LaRh6Ge4 (P-6m2) was studied in r2SCAN meta-GGA, where its electrical resistivity due to phonon scattering at 300 K in the direction of highest conductivity (r²SCAN plus any spin-orbit coupling correction) equals 22.96 uOhm cm.
The (11-26) surface of ordered Hg0.5Zn0.5Te0.5S0.5 (R3m) was studied in r2SCAN meta-GGA (remark: perhaps lowered by a distortion), where its surface formation energy equals 0.12 J/m^2.
Within r2SCAN meta-GGA, the (31-1) surface of Mg2NiTa2O8 (C2/m) is found to have a surface formation energy of 0.89 J/m^2.
Within Eliashberg theory (on r²SCAN's linear response, with PBEsol's spin-orbit correction), Hf2InN (P63/mmc) is found to have an electronic heat capacity coefficient calculated with r2SCAN, after any correction for spin-orbit interaction of 4.32 mJ/(mol K²), a T_c (anisotropic Eliashberg, r2SCAN, any SOC correction included) of 0.1 K, an electron-phonon coupling strength of 0.35, an isotropic Eliashberg T_c of 0.1 K, a defect-free London length λ_L calculated with r2SCAN, including the spin-orbit correction if any of 60 nm and a clean-limit coherence length (r2SCAN, with any SOC correction) of 4547 nm.
AuIn3O6 (P-1) was studied in HSE06 hybrid DFT, where its computed minimum direct band gap equals 2.94 eV.
Within vdW-DF-cx, ScIn2Se4 (R-3m) is found to have a ρ_calc of 5.17 g/cm3, a decomposition energy (negative if stable) of 104 meV atom⁻¹ and a Fermi-level density of states of 0.54 per eV per atom.
Within r2SCAN meta-GGA, Fe5Pd4 (I4/mmm) is found to have a net spin moment of 1.85 μB/atom.
Ta2Ni9Cu (P4/mmm) was studied in r²SCAN, from the optical spectrum, where its free-carrier plasma energy equals 2.54 eV.